Calculations on FeZn₇ (Fm3̄m, no. 225) with DFT-r2SCAN yield an Im ε_inter at ħω = 0.5 eV of 63, an Im ε_inter at ħω = 0.75 eV of 40, an Im ε_inter at ħω = 1 eV of 37, an Im ε_inter at ħω = 1.25 eV of 33, an Im ε_inter at ħω = 1.5 eV of 32 and an Im ε_inter at ħω = 2 eV of 24.
With DFT-r2SCAN, we obtain for CaMnNb2N4 (Cmcm) a compression modulus of 197 GPa.
With DFT-r2SCAN, we obtain for YAg₃Ga (Pmmn, no. 59) an intraband plasma frequency of 4.63 eV, a root-mean-square Fermi velocity of 6.59 ×10⁵ m/s, a resistivity–mean free path product (ρλ) of 16.4 ×10⁻¹⁶ Ω m², a plasma frequency along the direction where it is lowest of 4.38 eV, a highest plasma frequency ωp in any direction of 4.88 eV and a ρλ product along the best axis of 14.7 ×10⁻¹⁶ Ω m².
With DFT-r2SCAN, we obtain for Rb₄LiCd₃F₁₂ (Im3̄m, no. 229) an Im ε_inter at ħω = 3 eV of 0.01 and an Im ε_inter at ħω = 5 eV of 0.00.